Simulation summary

compound & system & theory & remark & result \\
\hline
interstitial O in amorphous InGaZnO4 of low density (4.75 g/cm³) & at a site where it rests at charge 0 as a peroxide ion, with O bonded to Zn at 1.95 Å, In at 2.15 Å, and O bonded to Zn at 2.12 Å, In at 2.29 Å, In at 2.31 Å, Fermi level at the conduction band minimum, against ½O2 & HISS & a learned potential made the glass; not checked against measurements, and a related check on crystals missed; one site in one model & defect formation energy E^f[X^q] for q = 0 1.03 eV; defect formation energy E^f[X^q] for q = -2 -1.67 eV \\
polar orthorhombic HfO$_2$ whose cation sites are 6.25% Y and 3.12% Si, with 1.56% of the O sites vacant to compensate & zero pressure, single Hf$_{29}$Y$_2$SiO$_{63}$ SQS realization, lowest switching path found with all atoms free to move independently, 32 f.u. & HSE06 on r2SCAN+rVV10 geometries & the saddle is unconfirmed & computed energy gap (at the transition state) 6.0 eV \\
clean (111) facet of Cu & reaction Hthd → C11H19O2* + H* (by C-H scission; Hthd = 2,2,6,6-tetramethyl-3,5-heptanedione (enol)), lateral cell area: 1.48 nm² & optB88-vdW//r2SCAN+rVV10 & not checked against measurements & reaction energy from the separated reactants to the adsorbed products 0.08 eV \\
reaction Ru(EtCp)* + H* → Ru* + EtCpH* on Ru(10-11) & EtCpH: 1-ethylcyclopentadiene & rev-vdW-DF2 & this method missed its lab check; the saddle is only one stage's, and another may be higher; DFT didn't follow the whole path & activation energy relative to the separately adsorbed reactants 2.27 eV \\
Si (silicon) & nitrogen on a lattice site next to interstitial oxygen (N$_{\mathrm{Si}}$–O$_{\mathrm{i}}$), charge -1, atom: Si with 1 O at 1.62 Å, 1 N at 1.78 Å and 2 Si at 2.34 to 2.43 Å, 1.6 Å from the defect & HSE06 ΔSCF on r2SCAN geometries & such values missed their lab check; one k-point can split like atoms by about 0.3 eV; the frozen core may make Si's shifts 10 to 20% too large & ΔBE(Si 2p) vs. defect-free bulk 1.17 eV \\
uncovered (110) face of molybdenum & C atom (bonded to 2 H and 2 C, and to Mo of the surface) of intact adsorbed butanal, coverage 0.89 × 10¹⁴ cm⁻² & PBEsol ΔSCF on r2SCAN+rVV10 geometries & its lab check passed, but had no case like this & E$_B$(C 1s) (E$_F$ = 0, calibrated to one experimental line) 285.12 eV \\
low quartz (silica) & carbon substitutional on silicon next to a nitrogen substitutional on oxygen (CSi–NO), charge 0, spin 1/2, about C1 symmetry, nucleus: O with 2 Si at 1.62 Å, 2.71 Å from the atom with the most spin & hybrid DFT (HSE06) & - & isotropic ¹⁷O hyperfine constant A$_{iso}$ -2.02 MHz; axial component of the ¹⁷O hyperfine tensor, (A∥ − A$_{iso}$)/2 -1.01 MHz; C$_Q$(¹⁷O) -5.74 MHz; asymmetry parameter η 0.19; site spin magnetisation (Voronoi-cell integration) 0.004 electrons; integrated p spin density inside the atomic PAW sphere 0.003 electrons \\
BF$_3$ adsorbate on non-crystalline HfO$_2$ with an areal density of 6.7 OH groups per nm² & molecularly adsorbed at 0.84 per nm² & HSE06-D3//r2SCAN+rVV10 & not checked against measurements; one small patch, and a learned potential made the glass; a bond of the surface opens & E$_{ad}$ (negative values indicate attraction to the surface) -1.94 eV \\
gas-phase reaction Rh(hfac)(chd) → Rh(hfac) + chd & chd: 1,3-cyclohexadiene, hfac: hexafluoroacetylacetonato & PBE0-D3(BJ) & not checked against measurements; a ground state's spin is unsure & bond strength as the dissociation enthalpy at T = 298 K 312.7 kJ mol⁻¹; reaction entropy ΔS$_r$ (298 K, 1 bar) 213 J/(mol K) \\